Simulation summary

| Formula | Symmetry | System | Theory | Remark | Result |
|---|---|---|---|---|---|
| Cu | Fm-3m | Ga on Cu's site at the coherent twin boundary on (111) | DFT (r2SCAN) | this method missed its lab check | change in fault energy per 1% of sites, estimated for a dilute random solid solution -2.7 mJ/m² |
| Mo_ad on the S-terminated surface of free-standing monolayer MoSSe (Janus 2H) | - | - | hybrid DFT (HSE06) | the same atoms are lower as another defect; not checked against measurements | binding energy of the free neutral atom to the sheet (positive if bound) 0.91 eV |
| dimerized Si(100) (2×1) with a monolayer of Cl, one on each dimer atom | - | surface Si atom (bonded to 3 Si, and to C of the adsorbate; 1.9 Å below the adsorbate-free surface's top heavy atom) beside reacted AlMe2Cl (split into CH3AlCl2 (with Cl from the slab, with no bond to the surface) and CH3 (on Si)), adsorbate coverage of 0.85 per nm² | r2SCAN ΔSCF on r2SCAN+rVV10 geometries | its lab check passed, but had no case like this; other products may be lower | Si 2p3/2 binding energy (referenced to the vacuum level of the adsorbate-free surface, calibrated to one measured line) 105.15 eV; ΔBE(Si 2p3/2) vs. the substrate peak 0.22 eV; Si 2p3/2 CLS in the initial-state approximation, relative to the substrate peak 0.01 eV; relaxation contribution to the Si 2p3/2 chemical shift with respect to the substrate peak 0.21 eV |
| the gas-phase dissociative ionization e⁻ + WOBr → WBr + O⁺ + 2 e⁻ | - | - | CCSD(T)//ωB97X-D3(BJ) | not checked against measurements; a large triples correction | Eth (thermochemical, 0 K) 21.10 eV |
| the reaction (Cp)* → CHCHCHCHCH* on Co(0001) | - | - | rev-vdW-DF2 | - | C–C separation in the transition state of the bond undergoing scission 2.02 angstrom; ν‡ (magnitude of the imaginary frequency, fixed slab) 401 1/cm; net adsorbate charge at the transition state from Bader analysis -0.78 e; zero-point energy contribution to the forward activation barrier -0.09 eV |
| pristine (010) facet of β-phase Ga2O3 | - | surface Ga atom (bonded to 3 O, and to Cl of the adsorbate; 0.1 Å below the adsorbate-free surface's top heavy atom; one of 2 alike) beside the adsorbed product of the step MoO2Cl2 → MoO2Cl* + Cl*, adsorbate coverage of 0.73 per nm² | r2SCAN+rVV10 | the surface is metastable, as it has a lower form; the product may have lower forms | Ga-O bond length (min) 1.79 angstrom; maximum Ga–O bond length 1.86 angstrom; Ga–Cl bond length to the adsorbate 2.40 angstrom |
| gas-phase reaction GaF2 → GaF + F | - | - | PBE0-D3(BJ) | not checked against measurements | enthalpy of bond dissociation at 298 K 282.4 kJ/mol; ΔrS(298 K, 1 bar) 108 J/(mol K) |
| clean AlN(10-10) slab | - | C atom (in C4H12NSi; bonded to 3 H and Si; one of 2 alike) of reacted SiMe3(NMe2) (split into C4H12NSi (on Al and N) and CH3 (on Al)), adsorbate coverage of 1.08 per nm² | r2SCAN ΔSCF on r2SCAN+rVV10 geometries | its lab check passed, but had no case like this; other products may be lower | C 1s binding energy (referenced to the vacuum level of the adsorbate-free surface, calibrated to one measured line) 289.17 eV |